Calculated properties

* gaseous WCl5(NMe3)⁺, singlet, cation of: pentachloro(trimethylamine)tungsten: ωB97X-D3(BJ) zero-point vibrational energy (ZPVE) 3.638 eV
* the reaction Al(Me-amd)Cl2* → Al(Me-amd)Cl* + Cl* on Al/Ru-terminated RuAl(110), Me-amd: N,N'-dimethylacetamidinate: rev-vdW-DF2 (remark: this method missed its lab check) activation energy from the adsorbed reactant 0.09 eV, transition-state energy relative to the gas-phase reactant -2.09 eV
* activated complex in the gas-phase protolytic reaction between SiBr4 and HN(CH3)2 that yields SiBr3N(CH3)2 and HBr, singlet path: ωB97X-D3(BJ) r_H–Br (forming bond) 1.97 Å, BO_Mayer(H–Br) of the forming bond 0.37
* amorphous In-Zn oxide (In:Zn = 1:3), Zn atom (bonded to 4 O; 2.59 Å from the defect) at interstitial H (charge -1; as a hydroxyl; nearest metals In at 2.5 Å, Zn at 2.5 Å, Zn at 2.6 Å, Zn at 2.6 Å and Zn at 2.7 Å): r²SCAN (remark: such values missed their lab check; a learned potential made the glass; it may ionize in a larger cell; metals trap two of the electrons, and in HSE06 such forms are almost never as stable as charge +1; includes a lasting rearrangement of the glass) C_Q(⁶⁷Zn) 18.7 MHz, ηQ 0.29
* zincite (ZnO), defect pair of sulfur on the oxygen site and nitrogen on the oxygen site, charge +2, C1 symmetry, local vibrational mode: the 2nd highest of 4, shared by the defect's S and N, in a phonon gap: r²SCAN mode kinetic energy fraction on the defect N 0.37, mode kinetic energy fraction on the defect S 0.14, fraction of the mode's kinetic energy on a Zn atom 2.03 Å from the defect's N atom 0.04, angle between the c axis and the displacement of the defect N atom 28 deg
* surface reaction CH3OH* → CH3* + OH* on the (0001) facet of Ru precovered with 2.5 acac nm⁻², 1.59 nm² cell, acac: acetylacetonate: harmonic transition-state theory on rev-vdW-DF2 (remark: this method missed its lab check on clean surfaces' barriers; the barrier may be too high, as the path starts above the reactants' lowest state; the barrier may be too low, as DFT didn't follow the whole path) log10 of the forward rate constant in s⁻¹ at 200 °C -3.1, log10 of the forward rate constant in s⁻¹ at 300 °C 0.0, log10 of the forward rate constant in s⁻¹ at 400 °C 2.1, log10 of the reverse reaction rate per site in s⁻¹ at unit coverages and 300 °C -9.6, log10 of the reactive uptake coefficient at 300 °C, excluding site blocking by the layer -10.2
* TaB2 [P6/mmm, no. 191], chlorine diffusing interstitially, in the fastest direction, nearly isotropic: r2SCAN+rVV10 + harmonic transition-state theory on rescaled r2SCAN geometries and vibrations (remark: not checked against measurements; the real crystal is probably full of vacancies, unlike this ideal one; the small cell strains the interstitial, raising its energy; the small cell strains the saddle, raising its energy; most of the impurity would be trapped at vacancies, so a measured diffusivity would be lower) log₁₀ D (D in m²/s) at 100 °C -19.2, log₁₀ D (D in m²/s) at 400 °C -13.7, log₁₀ D (D in m²/s) at 800 °C -11.2, activation energy for diffusion from the Arrhenius slope at 400 °C 0.91 eV, log₁₀[D₀/(m² s⁻¹)] at 400 °C -6.9
* Zr diffusion along the coincidence interface of Ru(0001) with Ti-terminated TiN(111), matched at 16:13 surface cells, rotated by 13.9°, TiN strained by 0.3% and 0.3%: RPBE (remark: the same calculation in r2SCAN missed its lab check; an idealized interface) segregation energy from the Ru lattice interior, most stable bulk site as reference (negative = stable segregation) -0.29 eV
* near-interface O interstitial in SiO2/Si(110), 3.2 Å into the amorphous SiO2 from interface 1, bonded to 2 Si at charge 0, bonded to 1 H + 1 Si at charge -2: r²SCAN (remark: one site in one model; its rebonding leaves an atom further out short of a bond; the defect moves or rebonds away from this site; not converged with the cell's size; the same calculation in HSE06 missed its lab check) effective correlation energy U for defect charge q = -1 -0.50 eV
* 3C-SiC [F-43m, no. 216], magnesium on the silicon site, 3C polytype, charge -1, spin 1/2, about C3v symmetry, nucleus: Mg with 4 C at 2.06 to 2.20 Å, part of the defect, 2.2 Å from the atom with the most spin: PBEsol on HSE06 geometries magnesium-25 quadrupole coupling constant eQV_zz/h 15.5 MHz, atomic spin population (Voronoi partitioning) 0.046 electrons
* amorphous In-Ga-Zn-O (In:Ga:Zn = 1:2:1), interstitial H (charge -1): r²SCAN (remark: not checked against measurements; a learned potential made the glass; without the cell's charged background, about 0.2 eV higher per unit of positive charge; with the core hole its sign may differ; most sites include a lasting rearrangement of the glass; most sites probably have a lower form) initial-state O 1s binding energy shift (averaged over O atoms within 4 Å of the defect, relative to the same atoms in the defect-free structure, mean of 31 sites) -0.08 eV, ΔBE(O 1s) (initial state, with defect minus without for the same atoms, mean over O at r ≤ 4 Å from the defect, min over 31 sites) -0.29 eV, initial-state chemical shift of the O 1s binding energy (average for neighbouring O atoms up to 4 Å from the defect, relative to their own defect-free values, upper end of the range over 31 sites) 0.21 eV
* monoclinic HfO2, defect pair of tin on the hafnium site and sulfur on the oxygen site, charge -1, spin 1/2, on the O site with 3 Hf at a mean 2.08 Å, about C1 symmetry, nucleus: O with 3 Hf at 2.09 to 2.24 Å and 1 Sn at 2.13 Å, 2.13 Å from the atom with the most spin: HSE06 (remark: this charge is never the stable one) PAW-sphere p spin population of the atom 0.043 electrons